Calculated properties

At the SCAN+rVV10 level, PtNi6Ge4 in P3m1, no. 156 (shear strain of +1.5% between the [11-20] and [0001] directions) shows a D(E) averaged from about 0.4 eV below to about 0.4 eV above EF of 0.573 states/eV per atom.
At the PET-OMAD-S (machine-learned potential) level, TlMgSbBr6 in P312 shows a K0 of 17 GPa.
At the PET-MAD-S 1.6 (machine-learned potential) level, In5AsAlP7 in R3m, no. 160 shows an elastic stiffness coefficient c44 of 27.59 GPa, a Poisson's ratio (Hill) of 0.312, an aggregate compressional wave velocity VP of 4.857 km/s, a S-wave velocity of the polycrystalline material of 2.537 km/s and a Debye characteristic temperature from elastic data of 291.2 K.
According to PET-OMat-S (machine-learned potential), Zn3Co2Mn in Cmmm, no. 65 has a volume of 13 Å^3/atom.
At the PBEsol level, Ge5Si4C3 in Pm, no. 6 (shear strain of +1.8% between the [001] and [010] directions) shows a D(E) averaged from about 0.4 eV below to about 0.4 eV above EF of 0.113 states/eV per atom, a strain energy per atom of 1.056 meV/atom and a shear stress component of 1.157 GPa.
At the PBEsol level, Bi2RuNaO6 in R3, no. 146 shows a mass per unit volume of 7.835 g/cm³, a mean nearest-neighbour (NN) spacing of 2.064 Å, an a of 5.672 Å, a lattice parameter c of 14.56 Å and an average distance from the Na site to its 6 nearest neighbors of 2.355 Å.
According to PBEsol, Ni2KSe2 in I4/mmm, no. 139 (at the lattice parameters of KNi2S2) has a K0 of 84 GPa.
At the HISS level, CuNiO2 in Pmmm (+1% uniaxial strain along [010]) shows a D(E) averaged from about 0.4 eV below to about 0.4 eV above EF of 0.204 states/eV per atom.